{"compound": "monoclinic SnSi₅Ge₆", "space_group": "C2", "system": "(010) in-plane biaxial strain of +2%", "method": "GFN1-xTB (tight binding)", "remark": "doubtful: the gap is so narrow that the bands may be inverted", "harmonic mean of the directional hole effective masses [m_0]": 0.175}
{"compound": "SnGeSi2O8", "space_group": "Cmm2", "system": "-3% biaxial strain in the (001) plane", "method": "LAK", "harmonic mean of the directional hole effective masses [m_0]": 1.375, "strain energy Es [meV per atom]": 26.14, "average of the two in-plane principal stresses (tension taken as positive) [GPa]": -15.44}
{"compound": "tetragonal LiGaO₂", "space_group": "P4/mmm", "system": "+1.6% [001] uniaxial strain", "method": "DFT-LDA", "harmonic mean of the directional hole effective masses [m_0]": 1.129, "strain energy Es [meV per atom]": 3.240, "uniaxial normal stress (compression negative) [GPa]": 8.191}
{"compound": "tetragonal GaPSe₄", "space_group": "I4̄", "system": "(001) in-plane biaxial strain of -2.4%", "method": "RPBE", "remark": "doubtful", "harmonic mean of the directional hole effective masses [m_0]": 0.890}
{"compound": "orthorhombic tridymite (SiO₂)", "space_group": "C222₁", "method": "GGA-PBEsol", "remark": "doubtful", "harmonic mean of the directional hole effective masses [m_0]": 2.381}
{"compound": "tetragonal CdPbO₂", "space_group": "P4mm", "system": "under an applied pressure of 1.5 GPa", "method": "GGA-PBE", "remark": "doubtful", "harmonic mean of the directional hole effective masses [m_0]": 0.549}
{"compound": "tetragonal ordered Ba₀.₅Ca₀.₅WO₄", "space_group": "I4̄", "system": "under an applied pressure of 10 GPa", "method": "DFT-LDA", "remark": "doubtful", "harmonic mean of the directional hole effective masses [m_0]": 1.748}
{"compound": "tetragonal PbHgS₂", "space_group": "I4/mcm", "method": "GGA-PBE", "remark": "doubtful: the gap is so narrow that the bands may be inverted", "harmonic mean of the directional hole effective masses [m_0]": 0.419}
{"compound": "rhombohedral ordered LiTa₀.₅Nb₀.₅O₃", "space_group": "R3", "system": "-3% [0001] uniaxial strain", "method": "GLLB-SC", "remark": "doubtful", "harmonic mean of the directional hole effective masses [m_0]": 3.452}
{"compound": "tetragonal Ca₂SrSnF₈", "space_group": "P4mm", "method": "PBE+D3(BJ)", "harmonic mean of the directional hole effective masses [m_0]": 1.671}
{"compound": "monoclinic KInP₂S₇", "space_group": "C2", "system": "(010) in-plane biaxial strain of -1.5%", "method": "r²SCAN", "harmonic mean of the directional hole effective masses [m_0]": 1.354, "strain energy Es [meV per atom]": 1.886, "average of the two in-plane principal stresses (tension taken as positive) [GPa]": -0.749}
{"compound": "tetragonal ordered Hf₀.₅Zr₀.₅Ge₀.₅Sn₀.₅O₄", "space_group": "I4̄", "method": "GGA-PBEsol", "remark": "doubtful", "harmonic mean of the directional hole effective masses [m_0]": 3.057}
{"compound": "gaspéite (NiCO₃)", "system": "+2% [112̄0] uniaxial strain", "method": "r²SCAN", "remark": "doubtful", "harmonic mean of the directional hole effective masses [m_0]": 3.300}
{"compound": "Hf2ZrTiO8", "space_group": "Cm", "system": "-1% biaxial strain in the (010) plane", "method": "GGA-PBEsol", "harmonic mean of the directional hole effective masses [m_0]": 2.664, "strain energy Es [meV per atom]": 3.098, "average of the two in-plane principal stresses (tension taken as positive) [GPa]": -3.610}
{"compound": "trigonal SiC", "space_group": "P3m1", "system": "+1% [0001] uniaxial strain", "method": "r²SCAN", "harmonic mean of the directional hole effective masses [m_0]": 0.575, "measured": "unstrained SiC (6H, P63mc): hole mass = 1 m_e (single overall value)"}
{"compound": "monoclinic ordered Mg₀.₅Zn₀.₅Se", "space_group": "Cm", "system": "(100) in-plane biaxial strain of +1.6%", "method": "LAK", "harmonic mean of the directional hole effective masses [m_0]": 0.561}